- Mn2FeNiCu [Cmmm]: r²SCAN largest local moment 3.63 Bohr magnetons, saturation magnetization 0.00 T, abs(P(EF)) 0.0 %, FM stabilisation energy against the most favourable competing order -69.9 meV per magnetic atom
- HfCo3BeB [P-6m2]: r²SCAN (remark: the magnetic order is undecided) largest local moment 0.57 Bohr magnetons, saturation magnetization 0.06 T, abs(P(EF)) 27 %, FM stabilisation energy against the most favourable competing order -2 meV per magnetic atom
- BeCrP4 [P2/m]: r²SCAN largest local moment 2.03 Bohr magnetons, saturation magnetization 0.00 T, abs(P(EF)) 0.0 %, FM stabilisation energy against the most favourable competing order -115 meV per magnetic atom
- MnCl2 [P42/mnm]: r2SCAN+rVV10 largest local moment 4.40 Bohr magnetons, saturation magnetization 0.00 T, FM stabilisation energy against the most favourable competing order -59 meV per magnetic atom